Simulation summary

Calculations on a surface Ga atom (bonded to 3 O, and to O of the adsorbate; 1.2 Å below the adsorbate-free surface's top heavy atom) beside reacted MeOH (split into CH3O (on Ga) and H (on O)) on a-InGaZnO4 functionalized with OH at 6.9 groups/nm² (coverage = 0.86/nm2) with r2SCAN+rVV10 (remark: one small patch, and a learned potential made the glass; the surface is metastable, as it has a lower form; other products may be lower) yield a smallest bonded Ga–O distance of 1.82 Å, a longest Ga-O bond distance of 1.91 Å and a bond length between surface Ga and adsorbate O of 1.84 Å.